{"formula": "interstitial H atom near the interface of a SiO2 layer on Si(111)", "case": "1.2 Å deep in the amorphous SiO2 measured from interface #2, number of bonds: 1 to O for charge +1 e, 1 to Si for charge -1 e", "xc": "TASK", "remark": "one site in one model; shallow levels aren't counted; a stable charge may be missing", "preferred charge state for a Fermi level at the Si valence-band edge [e]": 1, "q at E_F = E_CBM of Si [e]": -1}